Computed values

At the r2SCAN molecular dynamics level, the recoil ejection of H from the surface of initially clean Si(100)-p(2×2) (asymmetric dimers) with 1.7 HCl/nm² added (3.706 eV primary knock-on atom H, 0.51 Å deeper than the outermost atom, 1 H–Si bond to the slab, directed along the normal toward vacuum, 1.18 nm² cell, 0 K, one simulation) shows a strongest attractive force pulling the hydrogen atom back towards the surface of 2.93 eV/Å, a vertical distance risen by H at the point of strongest force of 0.53 Å, an exit angle relative to the surface normal as the hydrogen breaks free of 27 degrees, a tangential kinetic energy of the hydrogen atom as it breaks free of the surface of 0.05 eV, a lattice kinetic energy as the departing H atom clears the slab of 0.03 eV and a maximum atomic displacement in the slab as the H atom clears the surface of 0.07 Å.